Simulation summary

We ran r²SCAN on Y₄IrAl₁₂ in Im-3m and found that its color coordinate L* is 80, its CIE 1976 a* coordinate is 0.00, its CIELAB b* is -2 and its CIELAB chroma is 2. When AgAu₂Al₂ in P4/mbm is calculated with r²SCAN, the unscreened plasma energy of the conduction electrons is 6.64 eV, the smallest principal Drude plasma energy ħω_p is 6.09 eV, the first (lowest) plasmon energy is 13.90 eV, the plasmonic figure of merit −ε′/ε″ at 633 nm is 1.2, the solar-weighted absorptance of an optically thick sample is 23 % and the light transmittance τv of a 10 nm layer is 19 %. We ran HSE on C₄H₁₆Cl₂N₈NiS₄ in I4 and found that its calculated band gap Eg is 3.7 eV. We ran r2SCAN+rVV10 on Rb₂Ag₂MgCl₆ in R-3m and found that its nearest-neighbour Ag–Cl distance is 2.45 Å, its nearest-neighbour Mg–Cl distance is 2.49 Å and its nearest-neighbour Rb–Cl distance is 3.33 Å.